First-principles data

With rev-vdW-DF2 with HSE06 band edges, we obtain for interstitial Si in ferroelectric LiNbO3 (R3c) (with the pure elements as reservoirs) (remark: a lower state may be missing; the guest may have taken a host atom's site; not checked against measurements) an E_form (E_F at midgap) of -4.62 eV and a most stable charge state with the Fermi level at midgap of 4 e.
Calculations on the point defect Ta(Y) in trigonal FOY (using elemental reference phases for the atomic chemical potentials) with r²SCAN with HSE06 band edges (remark: not checked against measurements) yield an E_form (E_F at midgap) of 3.03 eV and a most stable charge state with the Fermi level at midgap of 2 e.
With hybrid DFT (HSE06), we obtain for H on F's site in α-AlF3 (R-3c) (with the pure elements as reservoirs) (remark: not checked against measurements) an E_form (E_F at midgap) of 5.07 eV, a most stable charge state with the Fermi level at midgap of 0.00 e, an E_f(q = +2, E_F = E_VBM) of -3.87 eV and an E_f(q = 0, E_F = E_VBM) of 5.07 eV.
With rev-vdW-DF2 with HSE06 band edges, we obtain for the point defect Pt(Si) in alpha-quartz O2Si (using elemental reference phases for the atomic chemical potentials) (remark: not converged with the cell's size; not checked against measurements) an E_form (E_F at midgap) of 10.56 eV and a most stable charge state with the Fermi level at midgap of -1 e.